Computed values

crystal & system & functional & remark & result \\
\hline
α-cristobalite SiO$_{2}$(101) surface with a single-silanol density of 4.9 nm⁻² & reaction O-SiH(NMe2)2* + N2O → O-Si(NMe2)2(OH)* + N2 (oxidant's insertion; following O-H* + SiH(NMe2)3 → O-SiH(NMe2)2* + HNMe2; the grafted Si is bonded to one O of the surface), A = 1.63 nm² per surface cell & rev-vdW-DF2//r2SCAN+rVV10 & not checked against measurements & activation barrier (from the adsorbed state) 1.91 eV; transition-state energy (relative to the separated reactants) 1.62 eV; reverse barrier (from the adsorbed products) 5.41 eV; overall barrier (largest rise from any state to a later one, desorption included) 1.91 eV \\
Si(111):H (1 H per top Si) & etch step (*Si)SiHCl2 + HF(g) + H2O(g) → *SiH + H2O(g) + SiHCl2F(g) (HF breaking the last Si-Si back bond, with H2O as the proton's relay), simulation cell of 1.15 nm² & HSE06-D3(BJ)//r2SCAN+rVV10 & r2SCAN+rVV10 missed its lab check on barriers; a lower path may exist & activation barrier (from the adsorbed state) 2.18 eV; transition-state energy (relative to the separated reactants) 1.41 eV; reverse barrier (from the adsorbed products) 2.70 eV \\